* SnGe (space group Cmcm), on the lattice of AlGe: HSE calculated energy gap 0.00 eV
* orthorhombic Al2HfN (space group Immm): PET-OMat-S (machine-learned potential) lowest q = 0 optical phonon frequency ν_opt (minus sign if imaginary) 152.9 1/cm
* tetragonal Hf4Mo (space group I4/m): GGA-PBEsol density 13.38 g/cc, avg. NN distance r_NN 2.794 Å, a-axis length 7.744 Å, unit-cell edge length c 3.351 Å, avg. NN distance at the Mo site (8 neighbors) 2.794 Å
* Cu3In4 (space group Cmmm), on the lattice of Rh3In4: r²SCAN DOS within ~0.2 eV of E_F 0.310 states/eV per atom